Simulation summary

r2SCAN predicts that In5GaAs2Sb4 (Pm) (-0.5% uniaxial strain along [010]) has an average volume per atom of 25.7 Å^3/atom.

LDA predicts that Ba2PBr (No. 166) has a me* of 0.48 mₑ.

HLE17 predicts that hafnium niobium phosphide (HfNb2P) (No. 63) (ε_biax = +4.5% in the (001) plane, all other strains zero) has a mean density of states in a window of roughly ±0.2 eV centred on EF of 0.483 states/eV per atom.

HSE06 predicts that ZrCoNiCu intermetallic (No. 47) has a lowest q = 0 optical phonon frequency ν_opt (minus sign if imaginary) of 145.1 cm⁻¹.

HISS gives HfPd9Ga2 intermetallic (No. 123) (cell parameters taken from HfPd9Sn2) a calculated energy gap of 0.00 eV.

rev-vdW-DF2 gives zirconium tin platinum selenide (ZrSnPt2Se8) (No. 1) (biaxial ε∥ = +2%, (001) plane) an average volume per atom of 24.5 Å^3/atom.

r2SCAN gives HgIrLi2 intermetallic (No. 139) a mean density of states in a window of roughly ±0.2 eV centred on EF of 0.362 states/eV per atom.

HSE06 predicts that zinc tin chloride (ZnSnCl6) (No. 148) (biaxial ε∥ = +1.5%, (0001) plane) has a calculated smallest direct gap of 3.134 eV, an energy difference ΔE with respect to the unstrained lattice of 0.761 meV atom⁻¹ and a ⟨σ∥⟩ (tension positive) of 0.535 GPa.

r2SCANh predicts that AuFeFBr3 (No. 1) has a magnetic moment per atom of 0.00 μB per atom.

r2SCAN gives WPd8 intermetallic (No. 139) a mean density of states in a window of roughly ±0.2 eV centred on EF of 0.701 states/eV per atom.

MACE-MPA-0 (machine-learned potential) predicts that Ta8Cr intermetallic (No. 139) has a lowest q = 0 optical phonon frequency ν_opt (minus sign if imaginary) of 71.18 cm⁻¹.

GAM gives sodium chromium hydride (Na3CrH6) (No. 12) a largest single-site spin moment (m_max) of 3.125 μ_B.

SCAN+rVV10 predicts that Si3ZrO8 (No. 111) (remark: doubtful: it relaxed to a cell whose proportions differ from the given one's by over 8%) has an average volume per atom of 10.2 Å^3/atom.

HSE06 predicts that WSn2S4Se2 (No. 12) has a calculated energy gap of 0.00 eV.

r2SCAN predicts that ScTiPt intermetallic (No. 189) has an E_f of -0.95 eV per atom.

r2SCAN gives SrAsF (No. 63) (remark: doubtful: the k-mesh, or the interpolation on it, may be too coarse) a mean density of states in a window of roughly ±0.2 eV centred on EF of 0.133 states/eV per atom.

r2SCAN predicts that Ba5In intermetallic (No. 123) (+2% uniaxial deformation along [100]) has an average volume per atom of 57.6 Å^3/atom.

M08-HX predicts that thallium mercury tin sulfide (Tl2HgSnS4) (No. 5) (cell parameters taken from Cs2HgSnS4) has a calculated energy gap of 4.62 eV.

HSE06+D3 gives C6H6N4O2 (No. 2) (at 6 GPa) a calculated energy gap of 3.67 eV.

LDA gives MgPbSSe (No. 187) (biaxial ε∥ = -0.8%, (0001) plane) an energy difference ΔE with respect to the unstrained lattice of 1.149 meV atom⁻¹ and a ⟨σ∥⟩ (tension positive) of -0.913 GPa.

AM05+U gives barium vanadium oxide (BaVO3) (No. 11) a largest single-site spin moment (m_max) of 1.034 μ_B.

r2SCAN predicts that MnPt2Ga intermetallic (No. 225) has a magnetic moment per atom of 1.10 μB per atom.

HSE06 gives In4AlPAs4 (No. 8) (biaxial ε∥ = +1%, (001) plane) a calculated energy gap of 0.92 eV.

SevenNet-l3i5 (machine-learned potential) predicts that CdBiAsO5 (No. 2) has an average volume per atom of 15.5 Å^3/atom.